1. Mg1 N2 V1 (101̄0) surface [R3̄m, No. 166], film thickness 4.2 Å: mBEEF (remark: doubtful) E_vac − EF 4.38 eV
2. B1 In2 La1 Ru2 [P4/mmm, No. 123], V(La)⁰, simulation box of 24 atoms: r²SCAN mean outward NN displacement Δr around the defect -0.016 Å, maximum displacement of a host atom from its unrelaxed position 0.297 Å
3. Ca1 K2 S4 Sn2 (100) surface [C2/m, No. 12], film thickness 13.0 Å: GGA-PBEsol E_vac − E_CBM 2.98 eV
4. As1 Cr1 Se1 [Pca2₁, No. 29], V(Se)⁰, simulation box of 24 atoms: MS0 M_tot per cell 24 Bohr magnetons, highest spin magnetic moment among all atomic sites 3.149 Bohr magnetons